{"formula": "CTa", "sg": "Fm3̄m, no. 225", "case": "Rh diffusion via vacancies, Ta-site substitutional–vacancy pair, vacancy also on the Ta site", "xc": "PBEsol on r²SCAN geometries", "remark": "not checked against measurements", "solute–vacancy binding energy (positive = attractive) [eV]": 0.33}
{"formula": "pristine CoSi₂(111) slab with Si-Co-Si trilayer termination after S adsorption at 16.4 per nm²", "case": "removal of one surface atom as Co(g), 1.10 nm² supercell", "xc": "rev-vdW-DF2//r²SCAN+rVV10", "remark": "not checked against measurements; a rebuilt layer, which a real surface needn't reach; an upper bound", "removal energy at the easiest site found, with any ligands taken from the surface [eV]": 5.73}
{"formula": "wz-GaN:Mg,Ta with 4.17% Mg and 2.08% Ta as percentages of all cation sites", "case": "σ = 0, Ga₄₅Mg₂TaN₄₈ SQS (one configuration), homogeneous P reversal, wurtzite → h-BN-like → inverted wurtzite", "xc": "r2SCAN meta-GGA", "remark": "the same calculation in r2SCAN+rVV10 missed its lab check; real films switch at far lower fields", "intrinsic coercive field for forward switching, from the steepest slope of the energy path [MV/cm]": 36.4, "intrinsic switching field from the maximum slope of the energy path, backward [MV/cm]": 36.5}
{"formula": "initially bare anatase TiO₂(001) carrying 10.9 substitutional S per nm² on O sites", "case": "1.28 nm² supercell", "xc": "r²SCAN+rVV10", "remark": "a rebuilt layer, which a real surface needn't reach; the starting surface has a lower form", "avg. Bader partial charge prior to modification, surface Ti binding 2 added S [e]": 2.32, "mean net atomic charge (Bader) after modification, surface Ti with 2 added S neighbours [e]": 2.12, "average backbond length to O before the modification for surface Ti bound to 2 of the added S (intact backbonds only) [Å]": 1.939, "mean d(Ti–O) of intact back bonds, post-modification, surface Ti with 2 added S [Å]": 1.937}
{"formula": "extra O atom at an interstitial site near the amorphous Al₂O₃/amorphous SiO₂ interface", "case": "interface 1, 2.0 Å into a-Al₂O₃, bonds to 1 Al + 1 O (q = +1) and to 3 Al (q = -2), Fermi energy at the top of the a-Al₂O₃ valence band, relative to O₂ molecules", "xc": "HISS", "remark": "one site in one model; includes a wider rearrangement of the stack; not converged with the cell's size; its depth differs with its charge; not checked against measurements", "formation energy, charge state -1 [eV]": 2.92, "formation energy, charge state -2 [eV]": 4.96}
{"formula": "clean Si(001)-(2×1) apart from the reaction site", "case": "reaction SnH3* → SnH2* + H* (decomposition of an adsorbed fragment; the group's H moves to a surface Si atom that is three or more bonds from its site, and its Sn atom bonds to a surface Si atom that is two bonds from its site) at the two atoms of one dimer (Si-SnH3 and Si-H), 2.36 nm² supercell", "xc": "r²SCAN+rVV10", "remark": "a state with two lone dangling bonds may have a lower, spin-polarized form", "zero-point correction to ΔE_rxn [eV]": 0.04}
{"formula": "CSi", "sg": "P6₃mc, no. 186", "case": "P substituting for Si at an a-type threading edge dislocation (TED), 4H crystal, dislocation running along [0001], b = 1/3⟨11-20⟩, plane of glide (11̄00), energetically preferred core of those found, line coverage of one defect per 10.1 Å", "xc": "r2SCAN meta-GGA", "remark": "this method missed its lab check in Si; may not be converged with the cell's size; a better reconstructed core would probably bind less", "binding energy to the dislocation (positive = attractive) for a mid-gap Fermi level, charge state 0 at the core and +1 in the bulk [eV]": 1.39, "segregation energy to the dislocation for charge state +1, sign chosen so that positive means attraction [eV]": 1.08}
{"formula": "α-cristobalite SiO2(101) with 4.9 single silanols per nm²", "case": "band of the Si-O stretch of OH bonded to Si (mixed with the bend of OH bonded to Si; motion of the slab's own bonds; the lower in wavenumber of 2 such; 2 modes per cell) at the reacting site before the step O-H* + Ir(MeCp)(chd) → O-Ir(chd)* + MeCpH (chd = 1,3-cyclohexadiene), 1.6 nm² cell", "xc": "r²SCAN+rVV10", "mean bond length ⟨r⟩ of the stretching bonds [Å]": 1.630, "Cartesian harmonic force constant k coupling the two atoms along their bond [eV/Å²]": 26.2, "assigned motion's contribution to the vibrational band [%]": 59}
{"formula": "alpha-Al2O3", "sg": "R-3c", "case": "Hg on Al's site, net spin 2 μB at charge +1 and 1 μB at charge 0", "xc": "HSE06 hybrid DFT", "remark": "such values missed their lab check", "0 K emission peak width (FWHM) for capture of a CBM electron by the +1 charge state [eV]": 0.61}
{"formula": "molecular O₂ trapped interstitially in an amorphous In/Ga/Zn oxide, In:Ga:Zn = 2:1:3", "case": "located by a void, where at net charge 0 it sits as triplet molecular O₂, one O free of metal bonds and the other forming a 2.39 Å Zn–O bond, electron chemical potential at the CBM, gaseous O₂ as reference state", "xc": "DD-PBE0", "remark": "a learned potential made the glass; not checked against measurements, and a related check on crystals missed; without dispersion; one site in one model", "formation energy of the defect in the -2 charge state [eV]": -0.60}
{"formula": "short-circuited Ir(111)/Hf₀.₅Zr₀.₅O₂(111)/Ir(111) capacitor with the film in the ferroelectric Pca2_1 phase", "case": "6 cation planes thick, ordered alloy, fcc Ir strained to fit the film, abrupt single-domain model, polarization counted from cubic fluorite, with 1/2 O removed and 1/2 N added for each outermost cation at its top interface, at the bottom electrode", "xc": "TASK on r²SCAN+rVV10 geometries", "remark": "the same calculation in r2SCAN+rVV10 missed its lab check; includes any change in the interface's bonding", "ferroelectric modulation of the electron barrier height (polarisation away from minus towards the electrode) [eV]": -0.21}
{"formula": "gallium zinc oxide (amorphous, 2 Ga per 1 Zn)", "case": "O atom (neighbours Ga at 1.84 Å (which has 4 O), Ga at 1.87 Å (4 O), Zn at 2.06 Å (2 O); 3.32 Å from the defect) at an O vacancy (charge 0; the missing O was bonded to 2 Ga and 2 Zn; nearest metals Zn at 1.6 Å, Zn at 1.6 Å, Ga at 1.9 Å, Ga at 2.5 Å and Ga at 3.5 Å)", "xc": "r²SCAN ΔSCF", "remark": "not checked against measurements; a learned potential made the glass", "O 1s XPS binding energy shift vs. the mean over O atoms in the defect-free film [eV]": 0.29}